{"formula": "Sr3ZrSe5", "sg": "Cmcm", "xc": "r2SCAN meta-GGA", "D_calc [g/cm^3]": 4.67, "energy relative to competing phases [meV atom⁻¹]": 104, "cohesive energy per atom [eV per atom]": 4.64}